v2-sregTM predicts that MoNi9As2 (molybdenum nickel arsenide) (space group P4/mmm) (in the MoNi9Sb2 lattice) has a net magnetic moment of 0.2 μB/atom.
r²SCAN gives RbCdInCl6 (rubidium cadmium indium chloride) (space group P312) a lowest optical phonon at the zone centre (negative if imaginary) of 47.76 cm⁻¹.
PET-MAD-S 1.6 (machine-learned potential) predicts that B7N4P3 (space group I-4m2) (uniaxially strained by +2% along [100]) has a volume of 8 Å³/atom.
r²SCAN predicts that intermetallic ZrFe2Sn (space group Fm-3m) (remark: doubtful: a missing or small moment may come from starting with too little spin, or none) has a mean electron effective mass of 1.14 m_e.